aqueous [Co(NO3)2(H2O)3], distorted pentagonal bipyramidal, quartet, ligand bound by 4 O; ligand, in any protonation state: nitrate
functional: B3LYP-D4/C-PCM with no outer waters
shortest bond length from Co to the ligand's O: 2.212 Å
longest bond length from Co to the ligand's O: 2.271 Å
shortest bond length from Co to water: 2.122 Å
longest bond length from Co to water: 2.134 Å